DFT results

1. Hf(OMe)4 adsorbed on bare RuO2(110), coverage 0.85 per nm², intact: rev-vdW-DF2 shortest Hf-O bond length between adsorbate and surface 2.24 Å
2. HfCp2Cl2 adsorbed on Ru(0001), with a quarter layer of O in hcp hollows (2×2), coverage 0.99 per nm², intact: vdW-DF2 shortest Hf-O bond length between adsorbate and surface 2.16 Å
3. Hf(NMe2)4 adsorbed on amorphous InGaZnO4 with 6.9 OH per nm², coverage 0.86 per nm², intact: r2SCAN+rVV10 (remark: one small patch, and a learned potential made the glass; the surface is metastable, as it has a lower form) shortest Hf-O bond length between adsorbate and surface 2.16 Å, shortest N-Ga bond length between adsorbate and surface 1.99 Å, O-H(surf)···N hydrogen bond length (shortest, H···N) 1.83 Å, largest change in Hf-N bond length on adsorption 0.223 Å, largest change in C-N bond length on adsorption 0.025 Å
4. Hf(MeCp)2Me(OMe) adsorbed on amorphous Al2O3 with 7.2 OH per nm², coverage 0.45 per nm², intact: r2SCAN+rVV10 (remark: one small patch, and a learned potential made the glass; the surface is metastable, as it has a lower form; a bond of the surface opens) shortest Hf-O bond length between adsorbate and surface 2.22 Å, shortest O-Al bond length between adsorbate and surface 1.87 Å, largest change in Hf-O bond length on adsorption 0.290 Å, largest change in Hf-C bond length on adsorption 0.045 Å, largest change in C-O bond length on adsorption 0.024 Å